DFT results

formula; symmetry; system; functional; remark; result
4-atom molybdenum cluster supported on monolayer SnS₂ in the 1T phase; -; unreacted on the surface; r2SCAN+rVV10; "this method missed its lab check; rests on an intact structure that is metastable against reacting with the surface; the flat form isn't level"; energy of the heaped or upright form less the flat-lying form -1.39 eV
Ga interstitial in a-Al₂O₃; -; +2 charge state, Fermi level at the middle of the gap, averaged over supercells using the most stable site in each; DD-PBE0 on r2SCAN geometries; "not checked against measurements; a learned potential made the glass"; solution energy relative to an isolated Ga atom -1.94 eV
4H-SiC; P6₃mc; complex formed by a P atom occupying a Si lattice site and a C vacancy (PSi–VC), 4H polytype, charge +2, spin 1/2, on the quasi-cubic site of C and the quasi-cubic site of Si, about C3v symmetry, nucleus: C with 1 P at 1.81 Å and 3 Si at 1.91 to 1.93 Å, 1.81 Å from the atom with the most spin, mean of 3 alike; HSE; -; "¹³C hyperfine tensor eigenvalue with the smallest absolute value 15.5 MHz; principal ¹³C hyperfine coupling constant of intermediate magnitude 15.8 MHz; largest-magnitude principal value of the ¹³C hyperfine tensor 31.3 MHz; core contribution to A_iso(¹³C) -4.82 MHz"
layered hexagonal (held flat) AlN with In on 16.7% of the cation sites; -; clamped to the wurtzite phase's (0001) plane at 0% biaxial strain, one quasi-random Al40In8N48 cell; r2SCAN+rVV10; -; "Al effective coordination number 3.3; mean bond distance of Al to its bonded neighbours 1.816 Å; In effective coordination number 3.8; mean bond distance of In to its bonded neighbours 2.048 Å; N effective coordination number 3.2; mean bond distance of N to its bonded neighbours 1.834 Å"